Computed values

[r2SCAN+rVV10] amorphous SiO2 with 4.1 OH per nm², trimethylgallium adsorbed, 1.45 nm² cell (remark: one patch of a glass that a learned potential made; the slab has a lower form): nearest-neighbor distance from the molecule's Ga to surface O = 2.28 Å, Bader charge of the adsorbate = 0.02 e
[r2SCAN+rVV10] a-Al2O3 (7.2 OH/nm²), trimethylgallium adsorbed on a full inhibitor layer of (dimethylamino)trimethylsilane (bound by SiMe3(NMe2) + H* → SiC3H9* + C2H7N; 2.7 per nm²), less one molecule per cell,, 1.11 nm² of surface per supercell (remark: one patch of a glass that a learned potential made; the slab has a lower form): nearest-neighbor distance from the molecule's Ga to surface O = 2.07 Å, elevation of the precursor's Ga above the highest non-hydrogen atom of the undisturbed layer = -1.5 Å, Bader charge of the adsorbate = -0.05 e